Simulation summary

Formula; Space group; Case; Functional; Remark; Result
La₄Pb₂O; I4/mmm; in the unit cell of La₄Sn₂O; DFT (PBEsol); doubtful: the average over energy may be far from the value at the Fermi level itself, and can even change the other way; DOS near EF (about ±0.2 eV) 1.156 states/eV per atom
CsCl-type YSb; Pm3̄m; -; hybrid DFT (HSE06); -; DOS near EF (about ±0.2 eV) 0.461 states/eV per atom
zinc blende SiGe; -; uniaxially strained by +1% along [001]; rSCAN; -; CBM effective mass 0.27 m_0
Co₂PtAl₃; P3m1; -; v2-sregTM; -; net spin moment 0.57 μB per atom
VNi₄S₄; I4̄2m; -; DFT (r2SCAN); -; "mass density 5.073 g/cm3; average nearest-neighbor distance 2.198 Å; unit cell dimension a 5.161 Å; c 10.17 Å; average distance from the V site to its 10 nearest neighbors 2.445 Å"
MnZn₃Te₂Se₂; Cmm2; in the unit cell of MnNi₃Te₂Se₂; DFT-LDA; -; maximum atom-resolved spin moment 4.130 μB
Mo₂Al₃; I4/mmm; -; rev-vdW-DF2; -; cell volume per atom 15.3 Å^3/atom
Sc4As2Se3; C2/m; +3% uniaxial strain along [010]; SG4; -; "strain energy 5.444 meV atom⁻¹; uniaxial normal stress (compression negative) 2.675 GPa"